According to r²SCAN+rVV10, MgO:Ba (rock salt, 2 Ba_Mg in 16 f.u.) (one quasi-random cell, stress-free, space group Fmm2) (remark: not checked against measurements; the rock-salt cell is partly reconstructed) has an avg. bond distance for Ba of 2.591 Å, a min. Ba bond length of 2.485 Å, an ECoN(Ba) of 6.7, a maximum atomic displacement of Ba relative to its ideal position of 0.54 Å, an avg. bond distance for Mg of 2.086 Å and a min. Mg bond length of 1.989 Å. According to r²SCAN+rVV10, Ba-substituted perovskite SrTiO3 (3 Ba on Sr sites per 4 formula units) (lowest arrangement found, (110) film clamped to the lattice of SrRuO3, space group Pmm2) (remark: not checked against measurements; for one orientation of the dopants) has an avg. bond distance for Ba of 2.796 Å, a min. Ba bond length of 2.745 Å, an ECoN(Ba) of 11.9, a maximum atomic displacement of Ba relative to its ideal position of 0.08 Å, an avg. bond distance for Sr of 2.757 Å and a min. Sr bond length of 2.698 Å.